DFT results

Formula & Symmetry & System & Functional & Remark & Result \\
\hline
ordered CdTe$_{0.25}$Se$_{0.75}$ & #215 & Se self-interstitial & r²SCAN+rVV10 with HSE06 band edges & - & no. of unpaired e⁻ (charge +2) 0.00; no. of unpaired e⁻ (charge +1) 1; no. of unpaired e⁻ (charge 0) 0.00 \\
CdZnSe2 & Cm & Se on Cd's site, site 2a at 0 0 0, in the growth that favours it most & r²SCAN+rVV10 with HSE06 band edges & - & formation energy ΔE$_{f}$ with the Fermi level at the center of the bandgap 1.56 eV \\
KBi$_{4}$F$_{13}$ & #82 & S substitutional on F, Wyckoff site 8g, x = 0.12, y = 0.77, z = 0.28 & DD-RSH-CAM & further charges may be stable & (+3/-1) thermodynamic transition level above the valence band edge 4.25 eV; (+3/-1) thermodynamic transition level below the conduction band edge 4.39 eV \\
V$_{0.75}$Fe$_{1.25}$O$_{3}$ & #167 & disordered solid solution & HSE06 & - & calculated VBM–CBM gap 2.02 eV \\
Ag$_{2}$InAlTe$_{4}$ & #82 & (0 0 1) surface plane, a half layer of AgIn termination above 2 Te, from the bulk band edges & HSE06 & - & electron affinity (EA) 4.38 eV \\
Ag$_{6}$Mo$_{10}$O$_{33}$ & #2 & Nd substitutional on Ag, 2i site at (0.16, 0.48, 0.21) & r²SCAN with HSE06 band edges & further charges may be stable; 4f levels left out & (+2/+1) thermodynamic transition level above the valence band edge 2.12 eV; (+2/+1) thermodynamic transition level below the conduction band edge 0.99 eV \\
BaSi0.75Ge0.25O3 & P212121 & random alloy & r²SCAN & - & E$_{mix}$ 2.3 meV/atom; mixing enthalpy interaction parameter 0.061 eV per shared site; mass per unit volume 4.57 g cm⁻³; relative volume of mixing ΔV$_{mix}$/V$_{Vegard}$ 0.1 % \\
Yb$_{4}$As$_{3}$ & #220 & (1 1 0) surface plane, a half layer of As termination above YbAs & r²SCAN+rVV10 & - & WF 3.85 eV \\